formula & symmetry & case & functional & result & experiment \\
\hline
RbCdBr$_3$ & Pnma, no. 62 & - & PBE & computed smallest direct gap 2.85 eV & - \\
FeMoCl$_6$ & Cc, no. 9 & - & r2SCAN+rVV10 & mean atomic volume 23.2 Å3/atom & - \\
LiCo$_5$ & C2/m, no. 12 & - & r²SCAN & computed band gap 0.00 eV & - \\
Gd2Mg3Tl3 & Cmmm & - & LDA & ΔE$_f$ -0.34 eV/atom & - \\
NiCuZnGa & F-43m & - & r²SCAN & ΔE$_f$ -0.21 eV/atom & - \\
LaCuS$_2$ & P2$_1$/c, no. 14 & - & an optimally tuned hybrid (PBE-based) & optimally tuned short-range exact-exchange fraction 27.8 %; spread of the Wannier function used for tuning 2.49 Å² & - \\
CdF2 & P-3m1 & - & HSE06 & computed band gap 5.02 eV & CdF2 (Fm-3m): band gap 8.0 eV (approximate) \\
RbBr$_3$ & Pnma, no. 62 & - & r2SCAN+rVV10 & computed smallest direct gap 2.51 eV & - \\
CrVO$_4$ & C2, no. 5 & - & r²SCAN & computed band gap 0.23 eV & CrVO4 (phase II): band gap 2.6 eV \\
BiGaF6 & R-3 & - & r²SCAN & net magnetization 0.00 μ_B/atom & - \\
Na$_2$HgSn & P6$_3$/mmc, no. 194 & - & r²SCAN & ΔE$_f$ -0.29 eV/atom & - \\
CsHgScTe$_3$ & Cmcm, no. 63 & - & HSEsol & mean atomic volume 34.4 Å3/atom & - \\
ScRh$_2$Si$_2$ & I4/mmm, no. 139 & - & r²SCAN & ΔE$_f$ -1.09 eV/atom & - \\
LiAc2TaO6 & R-3 & - & r²SCAN & ΔE$_f$ -3.38 eV/atom & - \\
ZrMoCo4Ga2 & P4/mmm & - & r²SCAN & mean atomic volume 13.2 Å3/atom & - \\
MnFe$_2$O$_4$ & R3m, no. 160 & - & r²SCAN & largest site-resolved magnetic moment 3.83 μB; μ_0M_s 0.75 T; Fermi-level spin polarization magnitude 8 %; lowest energy among non-FM spin configurations, referenced to FM -248 meV per magnetic atom & MnFe2O4 (spinel, Fd-3m): ordered moment 4.6 μB (for Mn, 4.2 K, tetrahedral A-site average, about 81% Mn, rest Fe, neutron diffraction), saturation magnetisation 0.52 T \\
GePN$_3$ & Pna2$_1$, no. 33 & - & r2SCAN+rVV10 & net magnetization 0.00 μ_B/atom & - \\
CaEu$_3$Ni$_4$ & Pmm2, no. 25 & - & r²SCAN & ΔE$_f$ -0.09 eV/atom & - \\
TiVH$_4$ & R-3m, no. 166 & - & r²SCAN & net magnetization 0.00 μ_B/atom & - \\
U$_2$ReC$_2$ & I4/mmm, no. 139 & spin polarization neglected & r²SCAN & mean atomic volume 14.9 Å3/atom & - \\
BaLa(BO$_3$)(CO$_3$) & P2$_1$/m, no. 11 & - & r²SCAN & ΔE$_f$ -2.85 eV/atom & - \\
ilmenite-type ZnSiO$_3$ & - & - & G₀W₀@r2SCAN & G0W0-corrected r2SCAN minimum direct band gap 7.11 eV; energy difference between the lowest direct and fundamental quasiparticle gaps (G₀W₀, r²SCAN starting point) 0.21 eV & - \\
NiPdO$_2$ & R-3m, no. 166 & - & PBE & computed band gap 0.00 eV & - \\
BaSrAsI & P6$_3$mc, no. 186 & - & r²SCAN & net magnetization 0.00 μ_B/atom & - \\
MnFe$_2$P & I-4, no. 82 & - & PBE & mean atomic volume 11.3 Å3/atom & - \\
perovskite RbYbF$_3$ & - & - & PBE & largest site-resolved magnetic moment 0.12 μB; μ_0M_s 0.01 T; Fermi-level spin polarization magnitude 90 %; lowest energy among non-FM spin configurations, referenced to FM 3 meV per magnetic atom & - \\
RuSb & Pnma, no. 62 & - & r²SCAN & net magnetization 0.00 μ_B/atom & - \\
PbB2O4 & Pbcn & - & r²SCAN & orientationally averaged coefficient of linear thermal expansion α$_L$ at 300 K from fully quasiharmonic r²SCAN calculations 18.3 ×10⁻⁶ K⁻¹; fraction of the positive contribution to thermal expansion canceled by modes with negative Grüneisen parameters at 300 K (r2SCAN) 0.0 %; lowest linear thermal expansion coefficient in any direction at 300 K (r2SCAN) -5.9 ×10⁻⁶ K⁻¹; r2SCAN linear thermal expansion coefficient (LTEC) along the direction of maximum expansion at 300 K 55.4 ×10⁻⁶ K⁻¹ & - \\
LiClO$_4$ & F-43m, no. 216 & - & r²SCAN & net magnetization 0.00 μ_B/atom & - \\
KOs$_2$O$_6$ & I4$_1$22, no. 98 & - & r2SCAN+rVV10 & ΔE$_f$ -1.33 eV/atom & - \\
Rb2MnSe2 & Ibam & - & HSE06 & computed band gap 3.13 eV & - \\
Sr$_2$(ClO$_4$)$_4$·5H$_2$O & C2, no. 5 & - & r2SCAN+rVV10 & ΔE$_f$ -0.89 eV/atom & - \\